Relaxed structures from a DFT study of an O vacancy near the interface of amorphous ZrO2 on amorphous Al2O3

They can include metastable forms and reference structures, such as a clean host or a free molecule. Learned potentials proposed many of the starting structures, and made any amorphous part.

A reaction's end (Al52H2O157Zr40), relaxed in r2SCAN:
251
Lattice="11 0 0 0 11 0 0 0 23.5601" pbc="T T T"
O 0.703 4.497 0.133
Al 3.285 7.122 0.067
Zr 0.023 6.548 0.154
Zr 4.62 2.245 0.416
Zr 1.115 9.454 0.376
O 9.606 3.083 0.508
O 3.726 5.394 0.538
O 7.09 7.237 0.508
O 2.311 0.141 0.569
Zr 8.123 1.782 0.813
Zr 4.487 9.972 1.028
O 10.106 8.276 1.052
Zr 8.044 8.895 1.066
O 1.675 7.539 1.253
O 4.383 7.758 1.399
O 8.598 10.929 1.425
O 7.441 4.965 1.586
O 0.846 1.925 1.662
O 6.317 9.802 1.747
Zr 5.352 5.773 1.865
O 4.346 1.063 1.987
O 5.003 3.656 1.992
O 10.221 5.851 2.111
Zr 0.002 3.791 2.154
O 0.778 9.785 2.395
O 6.968 1.61 2.588
O 3.346 9.86 2.697
Zr 2.088 0.582 2.764
O 1.618 4.299 3.067
Zr 10.659 8.025 3.061
O 8.508 8.927 3.115
Zr 2.98 7.913 3.22
Zr 8.287 5.328 3.393
O 3.945 6.125 3.358
O 6.655 6.694 3.363
Zr 7.439 10.776 3.431
Zr 5.18 2.375 3.584
O 9.493 3.582 3.568
O 1.273 7.026 3.879
O 3.292 1.592 4.11
O 9.076 0.714 4.224
O 6.946 3.917 4.213
O 9.393 6.944 4.397
O 6.072 9.571 4.444
O 0.99 0.726 4.478
Zr 2.65 5.003 4.602
O 4.4 3.904 4.682
Zr 7.461 7.939 4.871
Zr 8.361 2.494 5.03
O 10.932 8.943 4.966
O 6.486 1.443 5.149
O 3.438 8.39 5.125
Zr 10.429 10.81 5.539
O 1.818 3.404 5.655
O 7.506 5.978 5.707
O 8.506 9.629 5.656
Zr 2.345 1.415 5.984
Zr 5.809 4.753 5.971
Zr 10.86 7.149 6.097
Zr 4.774 9.462 6.11
O 1.565 5.925 6.157
O 4.163 0.43 6.264
O 10.046 1.975 6.283
O 10.157 5.161 6.286
O 4.131 5.913 6.402
O 7.668 3.451 6.713
O 6.495 8.324 6.654
O 1.313 10.868 6.801
O 4.836 3.271 7.186
Zr 0.711 4.129 7.209
Zr 5.78 1.453 7.405
Zr 8.465 5.235 7.545
O 1.091 8.095 7.463
O 7.814 0.822 7.633
Zr 2.867 6.901 7.646
O 9.362 7.314 7.65
Zr 7.82 9.714 7.57
O 9.948 10.448 7.603
O 1.526 2.339 7.93
O 3.751 8.755 7.926
O 5.827 10.388 7.895
O 6.393 5.313 7.97
Zr 9.598 1.609 8.262
O 9.98 3.746 8.43
O 1.492 5.483 8.542
Zr 0.785 9.867 8.492
O 3.936 1.04 8.837
Zr 5.073 4.233 9.032
O 6.162 2.436 9.213
O 4.03 6.068 9.374
O 0.049 0.735 9.548
O 8.329 9.273 9.493
Zr 4.321 10.079 9.456
O 8.57 5.592 9.575
Zr 2.253 1.795 9.794
O 3.185 3.66 9.802
Zr 9.449 7.456 9.911
O 2.25 10.368 9.911
O 8.947 2.163 10.122
O 0.034 8.731 10.052
O 5.667 8.581 10.273
O 2.322 7.466 10.352
Zr 2.081 5.364 10.488
O 5.849 0.004 10.624
O 0.786 3.741 10.646
Zr 9.585 4.065 10.624
Zr 5.646 1.921 11.132
O 5.597 4.076 11.069
O 10.651 6.093 11.089
Zr 4.42 7.251 11.082
Zr 7.274 9.649 11.218
Zr 10.185 0.866 11.483
O 3.732 1.577 11.472
O 8.441 7.858 11.588
Zr 1.536 8.954 11.596
O 1.29 1.473 11.771
O 8.197 0.375 11.945
O 8.235 4.476 12.145
O 3.216 5.887 12.22
O 6.17 6.604 12.24
O 10.159 2.74 12.282
Al 6.513 4.878 12.287
H 4.291 9.557 12.259
O 10.926 10.129 12.32
Al 0.863 3.207 12.374
H 4.851 9.86 12.739
Al 2.731 1.274 12.937
Al 10.761 6.301 12.875
O 6.453 2.12 12.975
O 1.121 7.465 13.048
Al 7.564 7.367 13.137
O 0.637 4.8 13.226
O 7.075 9.132 13.208
O 2.148 10.462 13.34
Al 8.099 1.356 13.543
O 2.215 2.955 13.53
O 9.1 6.337 13.691
Al 2.74 6.593 13.815
O 9.804 0.752 13.877
O 4.155 0.782 13.976
O 6.624 4.655 14.049
Al 8.404 4.571 14.141
O 3.534 8.186 14.149
Al 0.322 10.682 14.059
Al 3.586 10.028 14.42
Al 5.612 1.574 14.469
O 8.644 2.841 14.472
O 7.018 0.486 14.747
O 4.383 5.888 14.681
Al 1.526 4.081 14.848
O 6.776 7.34 14.929
Al 6.872 9.713 14.87
O 0.88 1.197 15.04
Al 10.226 2.128 15.092
Al 4.906 7.556 15.19
Al 5.423 4.664 15.325
O 1.946 5.819 15.257
O 5.184 9.507 15.42
O 10.819 9.649 15.399
O 10.835 3.824 15.504
O 5.244 2.889 15.59
O 8.233 9.188 15.864
O 8.427 5.216 15.972
O 2.99 10.693 15.966
Al 8.205 7.318 16.099
Al 2.209 1.296 16.21
O 2.391 3.165 16.163
O 9.984 7.082 16.383
O 9.657 1.229 16.514
Al 10.236 5.184 16.609
Al 9.335 10.429 16.55
Al 0.062 8.456 16.681
O 4.328 7.401 16.864
Al 2.244 6.237 16.994
O 5.863 4.928 17.082
Al 4.335 10.277 17.155
O 5.237 0.753 17.322
Al 5.495 2.419 17.333
O 1.625 7.909 17.339
Al 7.643 4.662 17.516
O 0.705 5.493 17.543
O 7.239 2.851 17.556
O 7.368 7.165 17.691
Al 8.518 1.669 17.756
O 10.353 9.692 17.819
O 8.027 10.99 17.819
O 2.467 1.518 17.927
Al 2.519 3.361 17.953
Al 5.625 7.637 18.008
O 9.563 4.36 18.105
O 3.185 5.167 18.064
O 5.571 9.37 18.191
O 2.996 10.053 18.409
O 4.393 3.157 18.591
Al 4.892 4.987 18.636
Al 2.139 8.643 18.873
Al 6.932 10.212 18.914
O 1.147 3.529 19.129
Al 0.136 5.038 19.218
O 9.129 2.055 19.335
O 7.606 5.112 19.262
Al 2.671 0.49 19.445
O 5.306 6.593 19.368
Al 10.687 10.364 19.425
Al 8.012 6.94 19.464
O 0.846 0.618 19.746
O 9.743 6.828 19.656
O 7.681 8.824 19.719
Al 8.799 3.832 19.78
O 0.683 8.973 19.839
O 1.127 6.224 20.158
O 3.047 7.906 20.164
O 6.687 0.417 20.266
Al 0.976 2.293 20.385
O 5.328 4.431 20.447
O 2.73 1.988 20.466
Al 3.959 3.203 20.567
Al 0.012 7.536 20.596
O 9.436 10.776 20.572
Al 8.248 1.272 20.718
O 10.243 4.235 20.738
O 3.735 10.626 20.765
Al 2.69 6.297 20.999
O 7.819 3.036 21.061
Al 5.703 6.074 21.178
O 7.263 6.935 21.19
O 2.967 4.513 21.337
Al 5.262 0.279 21.44
Al 7.238 8.671 21.423
Al 3.952 8.871 21.38
O 5.048 2.215 21.586
O 5.654 9.352 21.7
Al 6.355 3.456 21.843
O 4.311 6.943 21.941
O 0.419 2.395 22.091
O 0.048 8.056 22.298
Al 9.507 10.615 22.323
O 8.436 0.993 22.489
Al 10.322 3.841 22.545
O 6.347 5.061 22.604
O 1.935 6.339 22.648
O 8.392 9.277 22.604
O 9.393 5.491 22.939
O 3.098 8.918 23.034
Al 2.467 4.535 23.105
O 0.041 10.946 23.077
O 5.097 0.349 23.22
O 2.735 2.763 23.43
Al 1.248 1.519 23.486
O 6.566 2.694 23.501
Al 7.726 5.693 23.512

A reaction's end (Al52H2O157Zr40), relaxed in r2SCAN:
251
Lattice="11 0 0 0 11 0 0 0 23.5601" pbc="T T T"
O 0.697 4.502 0.131
Al 3.279 7.124 0.065
Zr 0.017 6.55 0.152
Zr 4.614 2.247 0.414
Zr 1.107 9.453 0.37
O 9.597 3.089 0.512
O 3.718 5.396 0.537
O 7.075 7.238 0.518
O 2.303 0.14 0.567
Zr 8.118 1.782 0.821
O 10.092 8.278 1.044
Zr 4.475 9.972 1.031
Zr 8.031 8.903 1.058
O 1.665 7.537 1.256
O 4.372 7.761 1.398
O 8.592 10.928 1.426
O 7.435 4.966 1.585
O 0.84 1.929 1.655
O 6.306 9.808 1.747
Zr 5.342 5.774 1.862
O 4.329 1.065 1.985
O 4.996 3.657 1.99
Zr 10.997 3.793 2.15
O 10.212 5.853 2.106
O 0.768 9.784 2.39
O 6.949 1.602 2.589
O 3.335 9.858 2.702
Zr 2.077 0.583 2.755
O 1.613 4.304 3.061
Zr 10.635 8.033 3.054
O 8.491 8.918 3.107
Zr 2.955 7.912 3.219
Zr 8.285 5.325 3.386
O 3.924 6.129 3.351
O 6.634 6.68 3.372
Zr 7.424 10.767 3.444
Zr 5.168 2.371 3.58
O 9.488 3.585 3.566
O 1.241 7.037 3.894
O 3.28 1.59 4.109
O 9.066 0.732 4.193
O 6.941 3.915 4.212
O 9.377 6.939 4.39
O 6.041 9.552 4.43
O 0.963 0.735 4.455
Zr 2.65 4.993 4.598
O 4.399 3.91 4.673
Zr 7.444 7.932 4.862
Zr 8.349 2.496 5.023
O 10.887 8.947 4.962
O 6.47 1.433 5.147
O 3.41 8.371 5.133
Zr 10.395 10.82 5.52
O 1.8 3.397 5.646
O 8.448 9.668 5.621
O 7.505 5.98 5.716
Zr 2.311 1.402 5.969
Zr 5.815 4.756 5.964
Zr 10.87 7.136 6.07
Zr 4.754 9.45 6.1
O 1.573 5.912 6.153
O 4.127 0.412 6.267
O 10.019 1.962 6.281
O 10.157 5.154 6.286
O 4.137 5.906 6.416
O 6.482 8.312 6.645
O 7.681 3.458 6.712
O 1.252 10.865 6.769
O 4.833 3.255 7.152
Zr 0.708 4.13 7.203
Zr 5.753 1.43 7.394
O 1.095 8.096 7.425
O 7.771 0.814 7.63
Zr 8.466 5.245 7.556
Zr 2.869 6.919 7.642
O 9.376 7.312 7.65
Zr 7.788 9.704 7.559
O 9.884 10.443 7.585
O 1.519 2.325 7.913
O 3.764 8.748 7.91
O 5.802 10.368 7.897
O 6.391 5.304 7.977
Zr 9.536 1.618 8.262
O 9.984 3.736 8.433
O 1.455 5.518 8.537
Zr 0.699 9.847 8.452
O 3.975 1.063 8.843
Zr 5.047 4.2 8.989
O 6.172 2.448 9.188
O 4.029 6.036 9.368
O 10.964 0.724 9.53
O 8.264 9.213 9.485
Zr 4.26 10.095 9.459
O 8.592 5.591 9.592
O 3.151 3.69 9.747
O 2.178 10.456 9.713
Zr 2.244 1.81 9.767
Zr 9.466 7.46 9.931
O 8.89 2.173 10.128
O 0.061 8.695 10.053
O 2.435 7.556 10.292
O 5.537 8.582 10.382
Zr 2.025 5.386 10.469
O 5.854 0.008 10.597
O 0.804 3.705 10.641
Zr 9.603 4.029 10.622
O 5.595 4.112 11.044
Zr 5.665 1.918 11.09
O 10.709 6.068 11.077
Zr 4.524 7.029 11.115
Zr 7.227 9.629 11.223
O 3.745 1.675 11.438
H 3.524 9.84 11.357
Zr 10.205 0.799 11.475
O 8.465 7.885 11.629
Zr 1.716 9.013 11.59
O 1.329 1.423 11.735
O 8.218 0.312 11.951
O 8.29 4.439 12.163
O 3.185 5.792 12.196
O 6.243 6.522 12.222
H 3.496 8.188 12.222
O 10.19 2.676 12.259
Al 6.573 4.783 12.297
O 0.006 10.102 12.316
Al 0.892 3.157 12.37
Al 2.786 1.227 12.894
O 6.506 2.148 12.928
Al 10.801 6.29 12.867
O 1.161 7.452 13.019
O 0.649 4.759 13.216
Al 7.578 7.355 13.153
O 6.931 9.102 13.191
O 2.154 10.484 13.433
Al 8.142 1.351 13.523
O 2.223 2.882 13.55
O 9.131 6.322 13.688
O 4.294 0.634 13.801
Al 2.741 6.659 13.786
O 9.829 0.727 13.876
O 6.655 4.62 14.063
Al 0.345 10.672 14.077
Al 8.445 4.564 14.163
Al 5.644 1.558 14.393
O 3.468 8.228 14.382
O 8.676 2.828 14.465
Al 3.594 10.042 14.5
O 4.421 5.908 14.632
O 7.043 0.487 14.716
Al 1.536 4.092 14.832
O 6.793 7.324 14.931
Al 6.867 9.717 14.859
O 0.862 1.194 15.102
Al 10.24 2.118 15.108
O 1.978 5.825 15.235
Al 4.911 7.553 15.243
Al 5.415 4.643 15.301
O 10.837 9.637 15.409
O 10.844 3.829 15.505
O 5.213 9.519 15.493
O 5.224 2.834 15.557
O 8.245 9.189 15.831
O 8.444 5.212 15.976
O 3.105 10.863 15.984
Al 8.213 7.322 16.104
Al 2.19 1.366 16.242
O 2.398 3.208 16.176
O 9.987 7.083 16.395
O 9.645 1.221 16.516
Al 9.343 10.42 16.549
Al 10.254 5.187 16.615
Al 0.072 8.45 16.692
O 4.346 7.333 16.903
Al 2.276 6.251 16.98
O 5.856 4.884 17.064
Al 4.371 10.338 17.206
Al 5.505 2.437 17.333
O 1.642 7.918 17.338
O 5.318 0.764 17.492
O 7.256 2.854 17.531
Al 7.649 4.659 17.507
O 0.729 5.503 17.537
O 7.364 7.164 17.688
Al 8.507 1.652 17.757
O 10.356 9.687 17.824
O 8.033 10.969 17.82
O 2.466 1.562 17.953
Al 2.521 3.402 17.972
Al 5.629 7.64 18.037
O 9.584 4.376 18.116
O 3.189 5.184 18.086
O 5.544 9.362 18.23
O 2.978 10.08 18.393
O 4.396 3.172 18.597
Al 4.901 4.99 18.639
Al 2.146 8.656 18.871
Al 6.906 10.236 18.915
O 1.149 3.549 19.145
Al 0.137 5.054 19.216
O 9.116 2.058 19.332
O 7.606 5.11 19.251
O 5.323 6.585 19.385
Al 10.688 10.371 19.426
Al 2.667 0.508 19.451
Al 8.009 6.945 19.467
O 0.84 0.633 19.744
O 9.74 6.845 19.658
O 7.659 8.829 19.712
Al 8.803 3.837 19.78
O 0.693 8.986 19.843
O 1.125 6.239 20.158
O 3.058 7.912 20.154
O 6.692 0.419 20.288
Al 0.974 2.307 20.391
O 2.727 1.995 20.487
O 5.337 4.429 20.459
Al 3.962 3.207 20.57
Al 0.012 7.55 20.596
O 9.437 10.78 20.573
Al 8.249 1.279 20.726
O 10.241 4.245 20.741
O 3.735 10.629 20.759
Al 2.69 6.303 20.994
O 7.828 3.045 21.071
Al 5.704 6.075 21.19
O 7.266 6.937 21.197
O 2.969 4.52 21.335
Al 5.258 0.283 21.444
Al 7.231 8.677 21.416
Al 3.95 8.875 21.381
O 5.048 2.216 21.591
O 5.648 9.354 21.708
Al 6.357 3.458 21.847
O 4.308 6.947 21.943
O 0.409 2.4 22.093
O 0.049 8.067 22.299
Al 9.504 10.616 22.323
O 8.438 0.998 22.496
Al 10.312 3.845 22.545
O 6.342 5.062 22.615
O 1.93 6.343 22.644
O 8.386 9.279 22.599
O 9.386 5.498 22.941
O 3.088 8.919 23.031
Al 2.461 4.538 23.101
O 0.038 10.95 23.075
O 5.084 0.349 23.223
O 2.73 2.766 23.427
Al 1.242 1.52 23.481
O 6.563 2.692 23.504
Al 7.721 5.7 23.516

A reaction's end (Al52H2O157Zr40), relaxed in HSE06:
251
Lattice="11 0 0 0 11 0 0 0 23.5601" pbc="T T T"
Al 3.292 7.124 0.074
O 0.709 4.498 0.155
Zr 0.029 6.544 0.17
Zr 4.619 2.231 0.428
Zr 1.11 9.455 0.389
O 9.607 3.074 0.52
O 3.739 5.398 0.548
O 7.136 7.248 0.485
O 2.294 0.144 0.584
Zr 8.118 1.795 0.806
Zr 4.481 9.972 1.033
O 10.108 8.265 1.065
Zr 8.061 8.885 1.051
O 1.672 7.551 1.25
O 4.383 7.747 1.417
O 8.568 10.943 1.42
O 7.422 4.978 1.595
O 0.853 1.936 1.683
O 6.316 9.78 1.717
Zr 5.335 5.751 1.897
O 4.361 1.051 1.994
O 4.991 3.646 2.006
O 10.227 5.84 2.113
Zr -0.001 3.803 2.174
O 0.758 9.796 2.385
O 6.973 1.63 2.601
O 3.322 9.85 2.674
Zr 2.068 0.57 2.768
O 1.588 4.306 3.115
Zr 10.665 8.032 3.076
O 8.504 8.938 3.107
Zr 2.991 7.904 3.214
Zr 8.278 5.336 3.398
O 3.936 6.109 3.367
O 6.663 6.695 3.367
Zr 7.432 10.774 3.357
Zr 5.164 2.373 3.602
O 9.474 3.579 3.565
O 1.285 7.054 3.866
O 3.274 1.581 4.107
O 6.951 3.941 4.219
O 9.009 0.672 4.275
O 9.399 6.948 4.391
O 0.974 0.706 4.479
O 6.123 9.625 4.461
Zr 2.662 4.989 4.622
O 4.408 3.903 4.696
Zr 7.476 7.955 4.874
Zr 8.338 2.49 5.027
O 10.947 8.941 4.964
O 3.498 8.406 5.086
O 6.429 1.526 5.191
Zr 10.411 10.796 5.556
O 1.831 3.403 5.678
O 7.513 6.001 5.718
O 8.571 9.537 5.719
Zr 2.317 1.403 5.972
Zr 5.834 4.75 5.981
Zr 10.875 7.158 6.111
Zr 4.786 9.474 6.111
O 1.585 5.938 6.154
O 4.131 0.431 6.286
O 10.023 1.942 6.276
O 10.197 5.174 6.299
O 4.144 5.903 6.417
O 6.493 8.352 6.639
O 7.717 3.487 6.69
O 1.277 10.875 6.806
O 4.871 3.288 7.198
Zr 0.736 4.138 7.224
Zr 5.755 1.452 7.415
Zr 8.498 5.244 7.533
O 1.115 8.104 7.459
O 7.797 0.83 7.628
Zr 2.885 6.897 7.642
Zr 7.81 9.734 7.575
O 9.933 10.464 7.623
O 9.416 7.278 7.673
O 1.544 2.337 7.931
O 3.776 8.743 7.91
O 5.817 10.393 7.894
O 6.422 5.303 7.967
Zr 9.597 1.608 8.254
O 10.01 3.738 8.421
O 1.53 5.481 8.535
Zr 0.77 9.87 8.496
O 3.949 1.032 8.868
Zr 5.105 4.244 9.032
O 6.154 2.432 9.213
O 4.046 6.064 9.388
O 0.051 0.733 9.541
O 8.299 9.232 9.473
Zr 4.324 10.066 9.451
O 8.592 5.578 9.56
Zr 2.27 1.801 9.79
O 3.214 3.651 9.787
Zr 9.45 7.441 9.915
O 2.251 10.346 9.884
O 0.032 8.719 10.041
O 8.974 2.169 10.109
O 5.647 8.589 10.288
O 2.328 7.447 10.356
Zr 2.131 5.353 10.471
Zr 9.601 4.065 10.618
O 5.844 10.997 10.637
O 0.814 3.769 10.652
Zr 5.619 1.916 11.113
O 5.613 4.066 11.061
O 10.625 6.09 11.095
Zr 4.41 7.258 11.094
Zr 7.275 9.643 11.209
Zr 10.204 0.872 11.473
O 3.719 1.588 11.475
O 8.435 7.863 11.58
Zr 1.536 8.939 11.586
O 1.295 1.482 11.752
O 8.227 0.35 11.92
O 8.246 4.476 12.13
O 3.217 5.882 12.218
O 6.17 6.598 12.227
O 10.17 2.746 12.253
Al 6.527 4.875 12.272
H 4.303 9.576 12.315
O 10.95 10.139 12.306
Al 0.868 3.216 12.371
H 4.875 9.867 12.771
Al 2.723 1.272 12.938
O 6.455 2.096 12.94
Al 10.76 6.293 12.872
O 1.118 7.461 13.034
Al 7.561 7.364 13.126
O 0.629 4.796 13.24
O 7.064 9.128 13.189
O 2.149 10.466 13.345
Al 8.103 1.345 13.515
O 2.197 2.944 13.54
O 9.095 6.334 13.687
Al 2.739 6.591 13.815
O 9.816 0.761 13.852
O 4.154 0.784 13.969
O 6.627 4.652 14.033
Al 8.407 4.569 14.127
Al 0.323 10.682 14.055
O 3.527 8.184 14.159
Al 5.619 1.571 14.445
O 8.645 2.836 14.443
Al 3.585 10.032 14.425
O 7.019 0.477 14.719
O 4.388 5.891 14.679
Al 1.51 4.075 14.855
O 6.778 7.351 14.921
Al 6.869 9.701 14.855
O 0.868 1.19 15.054
Al 10.217 2.123 15.085
Al 4.902 7.558 15.192
Al 5.429 4.664 15.313
O 1.947 5.812 15.258
O 5.183 9.511 15.411
O 10.811 9.649 15.396
O 10.822 3.818 15.511
O 5.254 2.885 15.572
O 8.227 9.19 15.86
O 8.422 5.213 15.972
O 2.998 10.706 15.97
Al 8.201 7.319 16.095
Al 2.201 1.299 16.213
O 2.38 3.161 16.169
O 9.976 7.085 16.385
O 9.627 1.226 16.498
Al 9.327 10.428 16.549
Al 10.222 5.18 16.614
Al 0.054 8.46 16.681
O 4.341 7.404 16.863
Al 2.221 6.229 16.995
O 5.856 4.918 17.076
Al 4.335 10.289 17.162
O 5.236 0.763 17.338
Al 5.49 2.43 17.322
O 1.615 7.904 17.345
Al 7.635 4.664 17.518
O 0.688 5.491 17.55
O 7.233 2.855 17.551
O 7.368 7.159 17.69
Al 8.502 1.667 17.751
O 10.357 9.706 17.816
O 8.024 10.987 17.823
O 2.456 1.517 17.929
Al 2.514 3.359 17.959
Al 5.629 7.64 18.008
O 9.555 4.362 18.112
O 3.172 5.167 18.058
O 5.569 9.374 18.189
O 2.988 10.05 18.412
O 4.385 3.165 18.583
Al 4.878 4.991 18.626
Al 2.129 8.641 18.88
Al 6.926 10.214 18.916
O 1.144 3.531 19.138
Al 0.126 5.036 19.229
O 9.111 2.054 19.329
O 7.599 5.111 19.263
Al 2.665 0.49 19.445
O 5.296 6.591 19.361
Al 10.684 10.368 19.427
Al 8.01 6.937 19.465
O 9.739 6.817 19.675
O 7.678 8.826 19.715
O 0.844 0.62 19.758
Al 8.79 3.828 19.78
O 0.666 8.968 19.839
O 1.121 6.218 20.174
O 3.028 7.91 20.181
O 6.681 0.411 20.276
Al 0.98 2.297 20.396
O 5.315 4.433 20.446
O 2.733 1.99 20.46
Al 3.954 3.209 20.574
Al 0.008 7.53 20.608
O 9.434 10.785 20.573
Al 8.239 1.274 20.715
O 10.236 4.213 20.747
O 3.728 10.624 20.766
Al 2.684 6.297 21.015
O 7.802 3.029 21.052
Al 5.702 6.074 21.172
O 7.252 6.945 21.177
Al 5.25 0.275 21.442
O 2.963 4.513 21.353
Al 7.234 8.678 21.417
Al 3.947 8.872 21.387
O 5.039 2.22 21.597
O 5.648 9.355 21.695
Al 6.348 3.455 21.843
O 4.308 6.942 21.941
O 0.434 2.398 22.108
O 0.051 8.037 22.313
Al 9.505 10.629 22.321
O 8.442 1.01 22.491
Al 10.33 3.84 22.56
O 6.366 5.061 22.59
O 8.387 9.293 22.6
O 1.939 6.334 22.667
O 9.404 5.482 22.956
Al 2.475 4.536 23.121
O 3.109 8.923 23.052
O 0.035 10.934 23.088
O 5.068 0.344 23.221
Al 1.25 1.531 23.509
O 6.555 2.689 23.507
O 2.748 2.767 23.452
Al 7.733 5.686 23.52
